DFT results

formula	case	method	remark	result
hydrogenated amorphous silicon (a-Si:H) containing 10% hydrogen (H$_{12}$Si$_{108}$ supercell)	reaction Si-Si + H2O → Si-OH + H-Si of one molecule with one Si-Si bond, at one 2.45 Å bond picked for a low transition state, with the attacked Si bonded to 1 H and 3 Si, and the leaving Si to 4 Si at angles of 109°, 119° and 122° to the bond	transition-state theory on r2SCAN+rVV10	not checked against measurements; a learned potential made the glass; some cells of the glass have a lower form; no tunnelling or back reaction	log10 of the rate per bond in s⁻¹ (in equilibrium with the gas at 1 bar, 400 °C) 0.4; log10 of the rate per bond in s⁻¹ (in equilibrium with the gas at 1 bar, 900 °C) 2.5
the gas-phase reaction Al(CH3CH(CH2)CH3)2I → Al(CH3CH(CH2)CH3)I + CH3CH(CH2)CH3	-	a collision-limit estimate on r2SCAN-D4//PBE0-D3(BJ) with Lindemann falloff	not checked against measurements	log10 of an upper bound on the rate constant in s⁻¹ (300 °C, in 100 Pa of N2) -5.9